Calculated properties

Formula; Symmetry; Case; Theory; Remark; Surface energy [J/m²]; experimental value
NiMnO2; P4/mmm; (110)-oriented surface, 6.5 Å thin film; PET-OMat-S (machine-learned potential); not the ground state; 0.63; -
monoclinic Cr3Se4; C2/m; (110) surface, 10.5 Å film; RPBE; doubtful: it includes the strain energy of another functional's geometry; 0.45; -
MoWTa; Fmm2; (010)-oriented surface, 11.3 Å thin film; EAM (force field); -; 2.25; -
Lu2S3; R-3c; (0001) surface, 9.0 Å film; DFT (r2SCAN); -; 0.31; -
Si2CGe; Pmn21; (100)-oriented surface, 6.7 Å thin film; DFT (PBE); doubtful: it includes the strain energy of another functional's geometry; 1.09; -
Zn2Hg2Se2TeS; R3m; (11-20)-oriented surface, 10.7 Å thin film; r2SCAN+SOC; doubtful: it includes the strain energy of another functional's geometry; 0.14; -
LiNaS2; C2/m; (010)-oriented surface, 6.9 Å thin film; DFT (PBE); doubtful: it includes the strain energy of another functional's geometry; 0.40; -
CuNi2Ru2; C2/m; (001)-oriented surface, 16.1 Å thin film; DFT (PBE); doubtful: it includes the strain energy of another functional's geometry; 3.05; -
InSc2YN4; I-4m2; (100)-oriented surface, 11.6 Å thin film; PET-OMAD-S (machine-learned potential); -; 1.04; -
Pb4SnSeTe4; Imm2; (100) surface, 4.6 Å film; revPBE; doubtful: it includes the strain energy of another functional's geometry; 0.12; -
Mo2WSi6; C222; (001)-oriented surface, 6.6 Å thin film; PET-MAD-S 1.6 (machine-learned potential); -; 1.91; -
W2GeSi3; Amm2; (010)-oriented surface, 4.6 Å thin film; rSCAN; doubtful: it includes the strain energy of another functional's geometry; 2.15; -
Au; -; (110)-oriented surface, 4.3 Å thin film; DFT (PBE); doubtful: it includes the strain energy of another functional's geometry; 0.89; Au (fcc, Fm-3m): mean surface energy 1.4 J/m² (solid surface tension)
FeO; P42/mmc; (101) surface, 7.4 Å film; DFT (PBE); not the ground state; 0.51; -
CsCl-type AlFe; -; (110)-oriented surface, 6.2 Å thin film; DFT-LDA; doubtful: it includes the strain energy of another functional's geometry; 2.62; -
Ni2GeSi; Pmm2; (110)-oriented surface, 6.9 Å thin film; DFT (r2SCAN); doubtful: it includes the strain energy of another functional's geometry; 0.92; -
L12 MnNi3; -; (111)-oriented surface, 8.1 Å thin film; revPBE; doubtful: it includes the strain energy of another functional's geometry; 1.86; -
Pd; Fm-3m; (111) surface, 13.4 Å film; DFT-LDA; doubtful: it includes the strain energy of another functional's geometry; 1.91; Pd (fcc, Fm-3m): mean surface energy 2.1 J/m²
wurtzite InAs; -; (10-10)-oriented surface, 14.9 Å thin film; DFT (r2SCAN); -; 0.50; InAs (F-43m): surface energy 0.43 J/m² (single crystal, (110) face, indentation)
Y2ClF; R3m; (11-20)-oriented surface, 3.7 Å thin film; DFT (PBE); -; 0.63; -
Ni2PdPtSi2; P3m1; (11-20)-oriented surface, 7.7 Å thin film; DFT-LDA; -; 1.85; -
TaNbN2; Imm2; (100) surface, 8.8 Å film; DFT (PBE); doubtful: it includes the strain energy of another functional's geometry; 2.99; -
Mo2W2Nb; Fmm2; (010)-oriented surface, 4.5 Å thin film; AM05; doubtful: it includes the strain energy of another functional's geometry; 3.24; -
HfSiO4; Cmmm; (010)-oriented surface, 9.8 Å thin film; DFT (PBE); -; 1.35; -